Simulation summary

compound  space group  method  volume [Å³/atom]
YRhH₆  R3̄m  r2SCAN meta-GGA  8